crystal, case, method, remark, log10 of the rate constant from the adsorbed state in s⁻¹ at 250 °C
amorphous SiO2 with 4.1 OH/nm², "reaction [C2H3O2]* + Hf(NEtMe)4 → NEtMe* + [C2H3O2]Hf(NEtMe)3 (Hf(NEtMe)4 = tetrakis(ethylmethylamido)hafnium) at a full inhibitor layer of acetic acid (bound by AcOH + OH* → C2H3O2* + H2O; 3.4 per nm²), A = 1.45 nm², P = 10 Pa", transition-state theory on optB88-vdW//r2SCAN+rVV10, not checked against measurements; an unconfirmed saddle; one patch of a glass that a learned potential made; the slab has a lower form; with estimated vibrations, 6.0